Computed values

- CaBeC [No. 194]: r2SCAN magnetic moment 0.00 μB per atom
- Th5Si3 [P63/mcm]: r2SCAN magnetic moment 0.00 μB per atom